DFT results

## Bi1 In1 Sb4 Se6 Te3, two-dimensional structure
PBE+D3(BJ) results
remark: doubtful: it includes the strain energy of another functional's geometry
energy of mixing from Bi2Sb4Se6Te3 and In2Sb4Se6Te3 as such sheets: 2.752 meV/atom